DFT results

Q: What does HLE16 give for a (010)-oriented surface of Ga$_{2}$AlPAs$_{2}$ (space group Imm2, orthorhombic) (d$_{slab}$ = 5.9 Å)?
A: The computed VBM–CBM gap is 1.4 eV.

Task: estimate the hybrid DFT (HSE06) result for Pt$_{4}$Ni$_{3}$Sn (space group I4/mmm, tetragonal).
Answer: computed VBM–CBM gap 0.0 eV

Q: What does hybrid DFT (HSE06) give for MgHfBi (space group P4/nmm, tetragonal)?
A: The computed VBM–CBM gap is 0.0 eV.

Task: estimate the evGW@r²SCAN result for ordered Al$_{1.5}$Ga$_{0.5}$SiO$_{5}$ (space group Cm, monoclinic).
Answer: computed VBM–CBM gap 8.3 eV

Task: estimate the HSE12s+SOC result for a (110)-oriented surface of YScRuAg (space group P4mm, tetragonal) (d$_{slab}$ = 7.0 Å).
Answer: computed VBM–CBM gap 0.0 eV

Task: estimate the hybrid DFT (HSE06) result for ordered Hf$_{0.8}$Ti$_{0.2}$Zn (space group P4/mmm, tetragonal).
Answer: computed VBM–CBM gap 0.0 eV

Task: estimate the r²SCAN+SOC result for a (100)-oriented surface of Y$_{2}$Pd$_{2}$In (space group P4/mbm, tetragonal) (d$_{slab}$ = 7.7 Å).
Answer: computed VBM–CBM gap 0.0 eV

Task: estimate the WC result for Y$_{3}$Pt$_{2}$AgIn$_{3}$ (space group P-62m, hexagonal).
Answer: computed VBM–CBM gap 0.0 eV

Q: What does DFT (LDA) give for ordered Hf$_{0.25}$Zr$_{0.75}$O$_{2}$ (space group Pm, monoclinic)?
A: The computed VBM–CBM gap is 2.9 eV.

Q: What does WC give for a (100)-oriented surface of Co$_{3}$Ag$_{2}$Al (space group C2/m, monoclinic) (d$_{slab}$ = 12.2 Å)?
A: The computed VBM–CBM gap is 0.0 eV.

Task: estimate the DFT-PBEsol result for a (110)-oriented surface of full-Heusler ScPd$_{2}$Pb (d$_{slab}$ = 4.7 Å).
Answer: computed VBM–CBM gap 0.0 eV

Q: What does hybrid DFT (HSE06) give for Zr2InAl (space group I-4m2)?
A: The computed VBM–CBM gap is 0.0 eV.